compound, space group, system, expt., theory, remark, calculated E_g [eV]
Ga3InTe2Se2, Cm, -, -, HSE06+D3, -, 1.02
Rb2SBr4, I4/mmm, +3% shear strain between [100] and [001], -, PBEsol+D3, -, 1.65
LuCa2SbO6, C2/m, -, -, DFT (r2SCAN), -, 4.30
InBiPb2S5, Cmc2_1, -, -, M08-HX, -, 4.30
C6H10O6, C2, under 4 GPa, -, evGW0@r²SCAN, -, 8.07
In4Al2NSb5, Pm, -, -, PBEsol+D3(BJ), -, 0.00
TiTa4Hf3Si4, Amm2, -2% equibiaxial strain in (001), -, hybrid DFT (HSE06), -, 0.00
BaBiSe2F, P4/nmm, -, -, WC, -, 0.55
face-centered cubic Ar, -, under 6 GPa, "Ar (solid, Fm-3m) at ambient pressure: band gap 13.85 eV (exciton series limit, solidified gas, electron energy loss)", HSE06+D3, -, 11.08
SrLi2In2P2, R-3m, -, -, rMS-RPBEl, -, 0.00
Al3NiNb2, P6_3/mmc, +2.4% equibiaxial strain in (10-10), -, DFT (r2SCAN), -, 0.00
Au2InSb, P-1, -, -, WC, -, 0.00
TaPt3Se8, C2/m, at 8 GPa, -, r²SCAN+D3(BJ), -, 0.00
AlIn6Sb7, R3m, -, -, hybrid DFT (HSE06), -, 0.49
Sn4GeS4Se6, P3m1, +3.6% uniaxial strain along [0001], -, DFT (LDA), -, 0.00
FeSc3Se6, R-3, -, -, hybrid DFT (HSE06), "doubtful: the run may have ended in a false, metastable or unconverged electronic or spin state", 0.00
rutile-type IrO2, -, under +4.5% shear between [110] and [001], "unstrained IrO2 (rutile, P42/mnm): band gap 0 eV (metallic, no gap)", DFT (PBEsol), -, 0.00
VMgO3, Cmcm, -3% biaxial (010) strain at constant perpendicular cell length, -, hybrid DFT (HSE06), -, 3.95
Co3Ru3MoTa, P-4m2, -, -, DFT (PBEsol), -, 0.00
Pt5PdB2, Immm, -, -, HISS, -, 0.00
Bi2Sc2Sb2Te9, Cm, under 4 GPa, -, r²SCAN+D3(BJ), -, 0.43
Ti3AlN, Pm-3m, -3% biaxial strain in the (111) plane, -, SCAN+rVV10, -, 0.00
D024 Pd3Hf, P6_3/mmc, -, -, DFT (r2SCAN), -, 0.00
Ga3Se2S, P3m1, -, -, HSE06+D3, -, 2.00